First-principles data

formula, case, functional, effective coordination number of H, mean bond length around H [Å]
"antipolar HfO₂ (orthorhombic, Pbca, No. 61) with site occupancies of 6.25% Sc (cation) and 3.12% H (anion)", "relaxed lattice parameters and positions (zero stress), one Hf₃₀Sc₂O₆₂H₂ SQS, no configurational averaging", r2SCAN+rVV10, 3.0, 2.176